| formula | case | method | remark | ΔE (separated reactants → product) [eV] |
|---|---|---|---|---|
| silicon (100) surface in the 2×1 reconstruction with one hydrogen atom at each end of every dimer | etch step (*Si)2(*SiH)SiH + H(g) → (*Si)(*SiH)SiH2 + *Si (H• breaking the Si-Si back bond; doped with P; P in place of a subsurface Si, two bonds from the site), 1.18 nm² cell | r2SCAN+rVV10 | not checked against measurements; a state is metallic, and so sensitive to the k-mesh; for very heavy doping, and the dopant's effect is uncertain by about 0.1 eV | -1.77 |